Relaxed structures from a DFT study of these cases:
- Sn on Zn's site with added H near the interface of amorphous Al2O3 on ZnO(11-20)
- Sn on Zn's site near the interface of amorphous Al2O3 on ZnO(11-20)

They can include metastable forms and reference structures, such as a clean host or a free molecule. Learned potentials proposed many of the starting structures, and made any amorphous part.

A periodic cell (Al50O139SnZn63, charge +1, net moment 1 μB), relaxed in HSE06:
253
Lattice="11.2082 0 0 0 10.4233 0 0 0 24.4161" pbc="T T T"
Zn 7.537 2.701 0.233
O 3.944 7.163 0.492
O 9.649 1.744 0.566
Zn 3.831 5.159 0.599
O 7.553 10.044 0.579
Zn 9.543 10.209 0.57
O 1.859 4.633 0.736
O 7.557 4.599 0.705
O 3.774 2.085 0.822
Zn 1.853 2.624 0.763
O 9.468 7.29 0.815
Zn 1.998 7.922 0.757
Zn 7.626 7.928 0.801
O 2.001 9.819 0.798
Zn 3.745 0.077 0.901
Zn 9.309 5.256 0.905
O 6.704 2.082 2.195
Zn 10.334 2.529 2.236
Zn 6.633 5.2 2.245
Zn 4.824 7.809 2.237
Zn 6.717 0.131 2.282
O 4.721 4.653 2.277
O 6.677 7.202 2.338
O 4.864 9.799 2.317
O 10.377 9.779 2.324
Zn 1.026 10.411 2.329
O 1.027 1.977 2.367
Zn 4.866 2.684 2.375
O 10.396 4.529 2.354
Zn 1.025 5.232 2.449
O 1.116 7.186 2.41
Zn 10.47 7.823 2.408
Zn 7.601 2.626 3.844
O 3.89 1.974 3.938
O 9.462 1.967 3.912
O 7.573 4.599 3.921
Zn 3.861 5.233 3.939
O 3.901 7.211 3.892
Zn 7.611 7.806 3.949
O 7.601 9.793 3.887
Zn 3.892 10.41 3.925
Zn 9.467 10.411 3.935
Zn 2.011 2.579 3.955
O 2.01 4.56 3.992
Zn 9.447 5.173 3.974
O 9.479 7.156 3.979
Zn 2.036 7.84 3.999
O 2.018 9.811 3.969
O 6.694 1.964 5.509
Zn 4.831 2.596 5.543
Zn 10.412 2.57 5.521
Zn 6.674 5.194 5.542
Zn 4.826 7.797 5.531
O 4.829 9.776 5.54
Zn 6.699 10.406 5.518
O 1.077 1.952 5.579
O 10.414 4.549 5.582
O 4.799 4.576 5.557
Zn 1.069 5.185 5.599
O 1.089 7.165 5.604
O 6.688 7.173 5.583
Zn 10.421 7.78 5.58
O 10.412 9.763 5.561
Zn 1.066 10.398 5.568
Zn 7.635 2.555 7.124
O 7.632 9.748 7.138
Zn 3.873 10.406 7.104
O 9.5 1.924 7.163
O 3.905 1.958 7.186
Zn 2.025 2.573 7.171
O 2.014 4.546 7.217
O 7.617 4.535 7.154
Zn 3.876 5.179 7.18
Zn 9.489 5.152 7.206
O 9.495 7.134 7.204
O 3.895 7.159 7.169
Zn 2.023 7.779 7.213
Zn 7.631 7.77 7.192
O 2.017 9.762 7.196
Zn 9.499 10.368 7.191
Zn 4.89 2.615 8.746
O 4.853 9.722 8.73
O 1.112 1.936 8.82
O 6.716 1.905 8.777
Zn 10.427 2.529 8.771
O 10.421 4.504 8.836
O 4.819 4.572 8.824
Zn 1.073 5.143 8.83
Zn 6.709 5.161 8.765
O 1.093 7.122 8.843
Zn 4.849 7.689 8.786
Zn 10.429 7.748 8.806
O 10.422 9.729 8.835
Zn 6.779 10.348 8.78
Zn 1.049 10.38 8.78
O 6.725 7.139 8.857
O 9.522 1.835 10.396
Zn 7.663 2.517 10.376
Zn 2.057 2.634 10.371
O 7.632 4.492 10.35
O 3.927 7.109 10.43
O 9.536 7.078 10.431
Zn 2.041 7.639 10.45
O 1.935 9.647 10.435
O 7.689 9.69 10.376
Sn 3.853 10.398 10.38
O 3.999 2.048 10.478
O 2.006 4.592 10.489
Zn 3.915 5.119 10.489
Zn 9.507 5.087 10.485
Zn 7.664 7.726 10.478
Zn 9.549 10.265 10.529
O 5.019 9.607 11.736
O 1.206 1.815 11.997
Zn 10.515 2.401 11.951
Zn 6.787 5.077 12.04
O 6.781 1.851 12.084
O 10.505 4.364 12.086
Zn 10.427 7.628 12.083
Zn 4.877 7.705 12.095
Zn 6.797 10.249 12.088
O 4.877 4.546 12.172
Zn 1.111 5.158 12.234
O 10.454 9.608 12.225
Zn 1.103 10.242 12.211
Zn 4.902 2.528 12.26
O 6.744 7.059 12.26
O 1.196 7.198 12.252
O 8.018 4.138 13.155
O 9.235 6.525 13.242
O 2.649 9.473 13.225
O 2.449 4.217 13.345
O 8.008 9.286 13.256
O 9.322 1.54 13.424
O 3.584 1.661 13.429
Al 2.051 2.499 13.442
O 3.737 6.817 13.428
Al 7.777 2.458 13.459
Al 7.852 7.564 13.598
Al 2.287 7.799 13.569
Al 9.664 4.832 13.665
Al 3.961 5.066 13.703
Al 9.567 9.956 13.932
Al 3.719 0.084 14.217
O 0.63 2.857 14.379
O 0.23 5.534 14.362
O 5.356 10.107 14.542
O 11.142 0.276 14.591
O 6.796 2.002 14.829
Al 10.417 1.964 14.846
O 9.958 8.366 14.845
O 4.896 4.164 14.885
O 9.545 3.687 15.074
Al 11.15 7.067 15.148
O 1.373 8.132 15.091
O 7.532 7.345 15.346
Al 6.753 0.269 15.386
Al 1.296 4.315 15.363
O 8.544 10.406 15.523
O 2.798 5.535 15.646
O 2.571 0.296 15.66
Al 0.994 9.847 15.708
O 2.451 3.019 16.048
Al 6.165 3.22 15.965
Al 3.788 4.126 16.323
O 6.855 4.867 16.264
O 4.988 7.701 16.332
Al 8.99 7.821 16.281
Al 6.334 6.544 16.44
O 10.159 1.819 16.6
O 10.306 6.676 16.635
Al 9.954 3.571 16.799
Al 3.175 1.553 16.945
O 4.693 2.648 16.947
O 0.318 4.398 16.874
Al 3.461 6.732 16.975
O 6.345 0.07 17.082
Al 9.454 0.2 17.092
O 11.128 9.759 17.196
O 7.301 2.759 17.35
O 4.529 5.357 17.501
Al 5.032 9.125 17.64
O 1.744 6.785 17.701
O 8.744 8.812 17.691
O 3.922 0.06 17.849
Al 7.423 4.582 17.927
Al 0.176 5.908 17.985
O 7.219 6.6 18.004
Al 7.033 1.275 18.23
O 9.187 4.447 18.151
O 3.866 7.898 18.392
O 2.139 1.568 18.477
O 8.682 0.75 18.616
O 2.791 4.128 18.911
Al 7.605 8.104 18.875
Al 11.103 9.035 18.852
Al 1.326 3.045 19.134
Al 4.506 4.497 19.075
O 10.7 7.311 19.116
Al 2.35 7.633 19.13
O 6.146 9.098 19.142
Al 2.836 0.11 19.217
O 6.262 4.171 19.238
O 1.632 9.225 19.289
O 10.864 2.395 19.352
O 0.393 4.75 19.4
Al 9.974 3.957 19.74
O 6.296 1.478 19.913
Al 9.693 1.27 20.085
O 10.393 9.957 20.177
O 8.651 2.784 20.301
Al 5.739 10.258 20.444
Al 6.981 3.135 20.52
O 2.186 6.633 20.478
O 8.168 7.741 20.49
Al 9.808 6.966 20.639
O 3.936 10.293 20.649
Al 2.331 4.801 20.691
O 4.196 4.736 20.807
O 1.751 3.046 20.899
O 9.481 5.241 20.892
O 6.887 4.378 21.802
O 11.042 7.649 21.751
O 6.655 9.65 21.824
Al 10.884 9.923 21.942
O 1.394 0.146 22.002
O 10.149 1.172 21.954
Al 5.301 5.077 22.115
O 5.47 6.836 22.133
Al 1.61 7.106 22.128
Al 7.109 7.783 22.103
Al 1.648 1.945 22.208
Al 3.15 10.104 22.326
O 1.835 5.29 22.37
Al 8.664 4.945 22.486
O 2.947 8.27 22.514
O 3.308 1.561 22.705
O 8.487 6.79 22.763
O 8.805 3.309 23.089
Al 10.124 2.261 23.357
Al 4.587 7.917 23.387
O 10.163 9.228 23.421
O 0.679 2.71 23.504
O 4.638 4.159 23.498
Al 10.223 7.374 23.535
O 6.128 1.565 23.617
O 10.313 5.332 23.579
O 4.525 9.802 23.556
Al 6.366 10.155 23.59
Al 4.559 2.384 23.656
Al 0.85 5.138 23.775
O 6.395 8.244 23.784
O 0.874 7.015 23.896

A periodic cell (Al50O139SnZn63), relaxed in HSE06:
253
Lattice="11.2082 0 0 0 10.4233 0 0 0 24.4161" pbc="T T T"
Zn 7.54 2.703 0.246
O 3.945 7.166 0.492
O 9.648 1.744 0.572
Zn 3.83 5.163 0.599
O 7.553 10.047 0.583
Zn 9.544 10.209 0.577
O 1.859 4.637 0.737
O 7.554 4.61 0.693
O 3.775 2.088 0.826
Zn 1.853 2.627 0.771
O 9.47 7.296 0.818
Zn 2 7.929 0.764
Zn 7.628 7.933 0.808
O 1.998 9.826 0.796
Zn 3.743 0.082 0.911
Zn 9.306 5.262 0.911
O 6.708 2.088 2.191
Zn 10.334 2.529 2.245
Zn 6.635 5.201 2.245
Zn 4.827 7.815 2.244
Zn 6.718 0.136 2.292
O 10.394 4.531 2.349
O 4.724 4.652 2.264
O 6.678 7.205 2.338
O 4.865 9.805 2.319
O 10.376 9.783 2.328
Zn 1.026 10.414 2.337
O 1.027 1.98 2.37
Zn 4.867 2.686 2.386
O 1.116 7.19 2.406
Zn 10.471 7.827 2.417
Zn 1.02 5.237 2.453
O 3.889 1.971 3.936
O 9.46 1.966 3.913
Zn 7.599 2.627 3.857
O 7.573 4.6 3.911
Zn 3.86 5.237 3.926
O 3.901 7.215 3.882
O 7.602 9.792 3.887
Zn 3.89 10.41 3.94
Zn 9.467 10.411 3.949
Zn 2.012 2.579 3.967
O 2.01 4.56 3.981
Zn 9.444 5.173 3.978
O 9.478 7.156 3.977
Zn 2.037 7.84 4.005
Zn 7.609 7.804 3.959
O 2.014 9.811 3.968
O 6.692 1.956 5.504
Zn 10.408 2.565 5.535
O 4.799 4.559 5.51
Zn 6.668 5.182 5.547
Zn 4.826 7.799 5.539
O 4.83 9.777 5.537
Zn 6.699 10.4 5.532
O 1.074 1.95 5.579
Zn 4.824 2.581 5.565
O 10.418 4.544 5.567
Zn 1.071 5.178 5.602
O 1.084 7.16 5.59
O 6.687 7.165 5.58
Zn 10.42 7.779 5.588
O 10.411 9.761 5.564
Zn 1.067 10.396 5.582
Zn 7.619 2.534 7.146
O 7.636 4.513 7.126
Zn 3.865 5.177 7.136
O 3.877 7.151 7.135
O 7.631 9.745 7.142
O 3.91 1.932 7.194
O 9.492 1.912 7.161
Zn 2.031 2.541 7.191
O 2.005 4.519 7.202
Zn 9.49 5.149 7.198
O 9.493 7.132 7.199
Zn 2.021 7.782 7.21
Zn 7.625 7.768 7.202
O 2.018 9.763 7.19
Zn 3.897 10.37 7.154
Zn 9.498 10.357 7.212
O 4.882 4.633 8.687
O 4.844 9.588 8.708
O 1.103 1.907 8.826
O 6.686 1.871 8.773
Zn 10.426 2.51 8.776
Zn 4.866 2.647 8.776
O 10.398 4.484 8.816
Zn 1.05 5.139 8.809
Zn 6.744 5.154 8.755
O 1.078 7.113 8.805
Zn 4.835 7.592 8.808
Zn 10.428 7.744 8.813
O 10.431 9.725 8.84
Zn 1.086 10.339 8.824
Zn 6.714 10.299 8.792
O 6.753 7.129 8.857
Sn 3.89 0.035 10.39
O 9.505 1.83 10.395
Zn 7.63 2.483 10.375
Zn 2.062 2.664 10.353
O 7.64 4.463 10.35
O 3.926 6.929 10.414
O 9.542 7.065 10.437
Zn 2.078 7.539 10.431
O 1.973 9.52 10.403
O 7.687 9.691 10.377
O 3.987 2.823 10.508
O 1.882 4.657 10.495
Zn 3.922 4.91 10.475
Zn 9.513 5.068 10.484
Zn 7.661 7.729 10.487
Zn 9.535 10.262 10.529
O 5.028 9.433 11.671
Zn 10.51 2.393 11.941
O 1.196 1.805 11.97
Zn 6.814 5.076 12.048
Zn 4.87 7.566 12.05
O 6.755 1.825 12.09
O 10.497 4.351 12.096
Zn 10.442 7.636 12.074
Zn 1.148 10.213 12.104
Zn 6.725 10.198 12.094
Zn 4.883 2.6 12.231
Zn 1.108 5.174 12.246
O 10.47 9.621 12.216
O 4.938 4.641 12.296
O 6.791 7.052 12.259
O 1.196 7.215 12.274
O 8.03 4.118 13.166
O 2.633 9.507 13.241
O 9.261 6.528 13.267
O 8.014 9.3 13.261
O 9.319 1.536 13.435
O 3.589 1.683 13.426
Al 7.761 2.439 13.448
Al 2.051 2.506 13.389
O 2.455 4.228 13.376
O 3.733 6.842 13.484
Al 7.873 7.573 13.596
Al 2.295 7.83 13.57
Al 9.667 4.824 13.663
Al 3.966 5.091 13.761
Al 9.579 9.974 13.915
Al 3.716 0.109 14.214
O 0.658 2.842 14.383
O 0.244 5.524 14.366
O 5.355 10.127 14.536
O 11.133 0.286 14.614
O 6.807 2.005 14.849
Al 10.428 1.972 14.846
O 9.976 8.383 14.834
O 4.886 4.156 14.945
O 9.568 3.692 15.079
Al 11.153 7.067 15.124
O 1.379 8.135 15.102
Al 6.757 0.268 15.384
Al 1.314 4.308 15.354
O 7.553 7.362 15.354
O 8.545 10.393 15.542
O 2.581 0.302 15.679
O 2.813 5.532 15.668
Al 1.001 9.851 15.7
Al 6.16 3.226 15.974
O 2.441 3.024 16.114
O 6.867 4.875 16.272
Al 9.015 7.86 16.27
Al 3.784 4.121 16.369
Al 6.364 6.557 16.442
O 5.007 7.7 16.352
O 10.162 1.833 16.608
O 10.319 6.696 16.628
Al 9.964 3.584 16.797
O 0.324 4.41 16.873
Al 3.175 1.552 16.964
O 4.698 2.645 16.995
Al 3.473 6.731 16.982
O 6.345 0.067 17.085
Al 9.467 0.218 17.09
O 11.134 9.768 17.201
O 7.299 2.768 17.364
O 4.528 5.359 17.535
Al 5.039 9.127 17.645
O 1.753 6.783 17.71
O 8.762 8.81 17.71
O 3.93 0.06 17.87
Al 7.425 4.588 17.935
Al 0.182 5.912 17.974
O 7.22 6.596 18.023
Al 7.031 1.276 18.227
O 9.192 4.45 18.156
O 3.867 7.907 18.4
O 2.142 1.56 18.505
O 8.684 0.756 18.618
Al 11.098 9.035 18.848
O 2.794 4.123 18.933
Al 7.614 8.102 18.879
Al 1.33 3.044 19.141
Al 4.512 4.487 19.09
O 10.706 7.308 19.12
Al 2.351 7.631 19.134
Al 2.837 0.099 19.228
O 6.155 9.097 19.15
O 6.27 4.175 19.255
O 1.628 9.22 19.302
O 10.868 2.396 19.36
O 0.396 4.753 19.401
Al 9.979 3.96 19.741
O 6.302 1.477 19.921
Al 9.694 1.271 20.085
O 10.392 9.957 20.18
O 8.658 2.786 20.311
Al 5.744 10.258 20.447
Al 6.988 3.134 20.527
O 2.193 6.634 20.486
O 8.174 7.741 20.498
Al 9.814 6.965 20.638
Al 2.333 4.801 20.697
O 3.94 10.288 20.661
O 4.199 4.73 20.822
O 1.743 3.05 20.913
O 9.485 5.241 20.899
O 6.893 4.376 21.813
O 11.044 7.65 21.755
O 6.658 9.652 21.83
Al 10.885 9.923 21.942
O 1.395 0.145 22.009
O 10.15 1.171 21.959
Al 5.308 5.076 22.122
O 5.475 6.835 22.138
Al 1.613 7.109 22.131
Al 7.113 7.785 22.107
Al 1.647 1.944 22.215
Al 3.152 10.105 22.334
O 1.836 5.293 22.377
Al 8.666 4.945 22.495
O 2.95 8.271 22.519
O 3.309 1.562 22.709
O 8.488 6.79 22.771
O 8.812 3.31 23.096
Al 10.126 2.258 23.363
Al 4.59 7.92 23.392
O 10.162 9.23 23.423
O 0.679 2.701 23.513
O 4.641 4.159 23.503
Al 10.222 7.377 23.538
O 6.129 1.567 23.618
O 10.315 5.337 23.583
O 4.526 9.804 23.563
Al 6.366 10.158 23.595
Al 4.56 2.385 23.661
Al 0.851 5.148 23.782
O 6.397 8.246 23.788
O 0.876 7.022 23.899

A periodic cell (Al50HO139SnZn63, charge +1), relaxed in r2SCAN:
254
Lattice="11.2082 0 0 0 10.4233 0 0 0 24.4161" pbc="T T T"
Zn 7.525 2.701 0.248
O 3.928 7.165 0.506
O 9.636 1.738 0.585
Zn 3.81 5.166 0.616
O 7.548 10.057 0.599
Zn 9.536 10.205 0.588
O 7.534 4.61 0.696
O 3.762 2.088 0.845
Zn 1.842 2.623 0.785
O 1.849 4.63 0.756
O 9.455 7.288 0.841
Zn 1.983 7.927 0.768
Zn 7.622 7.942 0.826
O 1.98 9.827 0.791
Zn 3.727 0.083 0.925
Zn 9.286 5.258 0.935
O 6.696 2.091 2.19
Zn 10.313 2.529 2.244
Zn 6.616 5.208 2.243
Zn 4.808 7.813 2.239
Zn 6.708 0.139 2.299
O 4.709 4.655 2.282
O 6.659 7.205 2.35
O 4.859 9.802 2.327
O 10.363 9.778 2.341
Zn 1.009 10.412 2.333
O 1.006 1.974 2.38
Zn 4.858 2.691 2.393
O 10.384 4.525 2.368
O 1.104 7.187 2.415
Zn 10.462 7.824 2.429
Zn 1.008 5.236 2.461
Zn 7.582 2.633 3.848
O 3.869 1.973 3.941
O 9.438 1.968 3.917
O 7.553 4.603 3.917
Zn 3.845 5.241 3.934
O 3.885 7.216 3.885
O 7.588 9.792 3.894
Zn 3.873 10.414 3.927
Zn 9.451 10.415 3.947
Zn 1.994 2.583 3.959
O 1.998 4.559 3.995
Zn 9.425 5.175 3.979
O 9.457 7.154 3.986
Zn 2.023 7.845 4.002
Zn 7.593 7.807 3.958
O 2.001 9.813 3.969
O 6.67 1.964 5.504
Zn 4.807 2.588 5.545
Zn 10.389 2.574 5.521
O 4.782 4.563 5.535
Zn 6.65 5.194 5.54
Zn 4.81 7.815 5.518
O 4.814 9.789 5.534
Zn 6.683 10.41 5.52
O 1.052 1.954 5.577
O 10.398 4.549 5.578
Zn 1.047 5.191 5.592
O 1.065 7.167 5.591
O 6.664 7.172 5.586
Zn 10.401 7.785 5.58
O 10.394 9.764 5.568
Zn 1.045 10.403 5.566
Zn 7.606 2.542 7.127
O 7.604 4.519 7.134
Zn 3.834 5.201 7.127
O 3.851 7.165 7.119
O 7.606 9.761 7.143
Zn 3.878 10.393 7.127
O 9.469 1.92 7.152
O 3.891 1.955 7.205
Zn 2.006 2.555 7.166
O 1.99 4.527 7.2
Zn 9.463 5.158 7.193
O 9.465 7.136 7.192
Zn 2.001 7.813 7.189
Zn 7.607 7.787 7.189
O 2.005 9.791 7.188
Zn 9.475 10.367 7.198
Zn 4.899 2.75 8.672
O 4.838 4.698 8.745
O 4.827 9.582 8.678
O 1.084 1.928 8.818
O 6.649 1.893 8.77
Zn 10.391 2.521 8.755
O 10.384 4.493 8.817
Zn 1.013 5.178 8.764
Zn 6.742 5.185 8.754
O 1.04 7.138 8.775
Zn 4.833 7.583 8.759
Zn 10.388 7.768 8.794
O 10.408 9.744 8.834
Zn 6.699 10.318 8.784
Zn 1.052 10.361 8.801
O 6.742 7.15 8.858
Zn 1.907 2.805 10.322
O 7.63 4.466 10.335
O 9.482 1.84 10.379
Zn 7.613 2.49 10.364
O 3.897 7.038 10.4
O 9.517 7.079 10.421
Zn 2.008 7.519 10.411
O 1.941 9.507 10.371
O 7.663 9.73 10.376
Sn 3.887 10.262 10.401
O 3.955 2.838 10.523
O 1.903 4.75 10.471
Zn 3.907 5.058 10.494
Zn 9.501 5.086 10.479
Zn 7.641 7.769 10.486
Zn 9.518 10.272 10.523
H 3.945 1.839 10.565
O 5.091 9.351 11.667
O 1.197 1.826 11.921
Zn 10.494 2.395 11.92
Zn 6.826 5.086 12.027
O 6.732 1.854 12.091
O 10.502 4.353 12.077
Zn 4.894 7.513 12.07
Zn 10.428 7.65 12.05
Zn 1.13 10.235 12.08
Zn 6.721 10.223 12.124
O 6.804 7.043 12.248
O 10.473 9.633 12.192
O 4.914 4.707 12.261
Zn 1.088 5.208 12.264
O 1.181 7.238 12.258
Zn 4.954 2.723 12.441
O 8.03 4.127 13.151
O 9.271 6.526 13.241
O 8.031 9.299 13.234
O 2.651 9.541 13.176
Al 2.051 2.52 13.348
O 2.472 4.228 13.287
O 9.334 1.537 13.413
O 3.598 1.699 13.396
Al 7.784 2.443 13.438
O 3.719 6.87 13.475
Al 2.292 7.871 13.538
Al 7.885 7.574 13.582
Al 9.671 4.828 13.656
Al 3.922 5.129 13.792
Al 9.592 9.973 13.906
Al 3.73 0.12 14.19
O 0.67 2.848 14.36
O 0.262 5.521 14.354
O 5.385 10.138 14.462
O 11.156 0.288 14.59
O 6.824 1.999 14.828
Al 10.444 1.971 14.837
O 9.988 8.38 14.814
O 4.894 4.117 14.884
O 9.571 3.689 15.068
Al 11.175 7.072 15.115
O 1.398 8.151 15.081
O 7.564 7.367 15.337
Al 6.769 0.259 15.367
Al 1.302 4.292 15.373
O 8.559 10.392 15.524
O 2.842 5.509 15.603
O 2.603 0.299 15.652
Al 1.012 9.86 15.701
Al 6.185 3.216 15.96
O 2.441 3.017 16.11
Al 3.804 4.093 16.344
O 6.862 4.876 16.255
O 5.004 7.699 16.322
Al 9.028 7.858 16.261
Al 6.372 6.565 16.422
O 10.171 1.823 16.596
O 10.333 6.694 16.614
Al 9.946 3.572 16.803
O 4.716 2.612 16.948
O 0.314 4.399 16.874
Al 3.183 1.536 16.961
Al 3.483 6.723 16.964
O 6.339 0.064 17.062
Al 9.465 0.21 17.094
O 11.142 9.764 17.193
O 7.316 2.767 17.351
O 4.522 5.336 17.507
Al 5.043 9.118 17.649
O 1.765 6.764 17.69
O 8.762 8.813 17.695
O 3.923 0.043 17.87
Al 7.421 4.599 17.933
Al 0.18 5.909 17.978
O 7.215 6.603 18.011
Al 7.022 1.276 18.222
O 9.189 4.461 18.158
O 3.89 7.875 18.399
O 2.136 1.553 18.492
O 8.674 0.754 18.615
O 2.792 4.116 18.926
Al 7.618 8.108 18.88
Al 11.11 9.034 18.851
Al 1.323 3.036 19.137
Al 4.504 4.504 19.097
O 10.707 7.304 19.113
Al 2.365 7.616 19.129
O 6.16 9.108 19.148
Al 2.835 0.101 19.24
O 6.263 4.178 19.246
O 1.64 9.207 19.295
O 10.856 2.392 19.35
O 0.395 4.751 19.404
Al 9.973 3.959 19.751
O 6.287 1.483 19.913
Al 9.684 1.268 20.092
O 10.393 9.954 20.175
O 8.647 2.788 20.312
Al 6.975 3.139 20.535
O 2.184 6.629 20.487
O 8.177 7.744 20.499
Al 5.742 10.263 20.457
Al 9.816 6.965 20.64
Al 2.319 4.794 20.704
O 3.937 10.287 20.671
O 4.188 4.734 20.83
O 1.734 3.039 20.91
O 9.486 5.241 20.913
O 6.882 4.389 21.816
O 11.041 7.664 21.759
O 6.659 9.657 21.841
Al 10.877 9.909 21.949
O 1.385 0.144 22.014
O 10.137 1.164 21.965
Al 5.295 5.086 22.137
O 5.465 6.847 22.141
Al 1.605 7.104 22.141
Al 7.11 7.79 22.12
Al 1.635 1.947 22.226
Al 3.142 10.107 22.348
O 1.82 5.283 22.383
Al 8.655 4.945 22.511
O 2.937 8.269 22.531
O 3.298 1.568 22.724
O 8.481 6.795 22.786
O 8.786 3.299 23.101
Al 10.108 2.253 23.371
Al 4.58 7.921 23.405
O 10.149 9.226 23.44
O 0.663 2.724 23.52
O 4.627 4.171 23.521
O 6.12 1.574 23.627
O 10.293 5.326 23.602
Al 10.21 7.373 23.559
O 4.516 9.807 23.578
Al 6.359 10.164 23.61
Al 4.548 2.394 23.676
Al 0.833 5.119 23.791
O 6.389 8.248 23.808
O 0.86 7.008 23.913
